First-principles data

Task: estimate the r2SCAN result for an In atom (bonded to 5 O; 3.22 Å from the defect) at an O vacancy with one H 3.6 Å away (charge -1; as H on metal; the missing O was bonded to 2 In and 1 Zn; the metals nearest to the vacant site are In at 1.6 Å, In at 2.1 Å, In at 2.2 Å, Zn at 2.6 Å and Zn at 3.1 Å) in amorphous In-Ga-Zn oxide (In:Ga:Zn = 3:1:1) (remark: not checked against measurements; a learned potential made the glass; it may ionize in a larger cell; metals trap two of the electrons, and in HSE06 such forms are almost never as stable as charge +1; without the cell's charged background, about 0.2 eV higher per unit of positive charge; with the core hole its sign may differ).
Answer: In 1s XPS binding energy shift (initial-state approximation) referenced to the mean of all In sites in the defect-free film 0.31 eV and defect-induced initial-state shift in the In 1s binding energy of the same atom -0.15 eV